Calculated properties

Compound; Symmetry; System; Method; Remark; Net magnetic moment [μB/atom]
HfIrCoIn; Imm2; -; vdW-DF2; -; 0.3
NbMnRuIr; F-43m; -; vdW-DF; -; 1.2
cubic double perovskite Sr2NiMoO6; -; -; PBEsol+U; -; 0.2
ErCu2Si2(100); I4/mmm; 5.9 Å thin film; HSE; -; 0.6
Li4IrO4; I4/m; -; GGA-PBEsol; "not the ground state; doubtful: two programs disagree under PBEsol"; 0.3
LaRuCo2(11-20); R3m; 8.3 Å thin film; HSE; -; 1.2
EuRh2Ge2; I4/mmm; (100) surface, 4.1 Å film; GGA-PBEsol; -; 1.4
RbNiBr3; P63/mmc; (11-20) surface, 7.2 Å film; HSEsol; not the ground state; 0.4
MgMnAu2; -; (110)-oriented film, approximately 9 Å thick; N12; -; 1.0
PdNi; -; (11-20)-oriented film, ≈8 Å thick, Pd → Pt substitution at the outermost Pd sites; GAM; -; 0.6
MnGe4Se5; I4; -; optPBE-vdW; -; 0.5
Mn3Ga2Al2; -; (100) film, about 8 Å thick (on the ordered crystal's own axes), with Sn for the outermost Al; HSE; -; 1.4
Ca2Fe2O4BrCl; Cm; -; r²SCAN; -; 1.0
Fe7Co2(10-10); P-3m1; 3.4 Å thin film; PBEsol+SOC; -; 2.5
VFe2Pt2(001); C2/m; 8.5 Å thin film; r²SCAN; doubtful; 0.9
CaNiO3; I4/mcm; -; r²SCAN; -; 0.0
ZrFe4Si2(100); P4_2/mnm; 10.3 Å thin film; HSE; -; 1.5
CaCrMoO6; Cm; -; BLYP; -; 0.2
H2MnOCl2(100); Pnma; 8.9 Å thin film; PBEsol+U; -; 0.8
Mn3B4(100); Immm; 7.3 Å thin film; r²SCAN; -; 1.2
Fe4Co4PtNi; Amm2; -; HSE; -; 2.1
RhNi4(101); I4/mmm; 10.0 Å thin film; GGA-PBEsol; -; 0.7
U4ReOsAl6; P-3m1; -; PBEsol+SOC; -; 0.6
Ir2Co3(110); I4/mmm; 7.5 Å thin film; GAM; -; 1.3
TlCoCl3(10-10); P6_3/mmc; 17.6 Å thin film; r²SCAN; -; 0.6
LaYCu4O8; I-4; -; optPBE-vdW; -; 0.1
Nd2CN2O2; P-3m1; -; PBEsol+SOC; -; 0.8
MnCoO4; C2/m; sheet, 3 layers; optB86b-vdW; doubtful; 0.3
Cs2OsCl5Br(100); I4mm; 14.6 Å thin film; r²SCAN; -; 0.2
Fe3Al2Si; P63/mmc; (10-10) surface, 8.3 Å film; HISS; -; 1.2
CsCl-type DyAl; -; -; PBEsol+U; -; 2.4
Co4PdNi; P-6m2; -; WC; -; 1.3